Computed values

SrLaO4 (Cm), (010) surface, 10.1 Å film | BLYP | work function 3.77 eV
Pt$_3$Ag$_7$ (110) surface (#25), 4.6 Å film | DFT (PBEsol) | work function 5.07 eV
SrIn$_5$ (10$\bar{1}$0) surface (#191), 9.0 Å film | BLYP | work function 3.24 eV
AgCuAu$_2$Sn$_2$ (001) surface (#71), 6.8 Å film | rev-vdW-DF2 | work function 4.47 eV
Nb$_2$Co$_3$Cu (010) surface (#40), 12.3 Å film | DFT (PBEsol) | work function 4.31 eV
BaMg2Sn2 (P4/nmm), (100) surface, 7.3 Å film | hybrid DFT (HSE06) | work function 3.54 eV
ScZr$_8$, (001)-oriented slab, about 9 Å thick, with Y for the outermost Sc | hybrid DFT (HSE06) | work function 3.76 eV
titanium(IV) sulfide, Zr dopant on a Ti site in a sheet, 1 in 12 | DFT (PBEsol) | work function 5.74 eV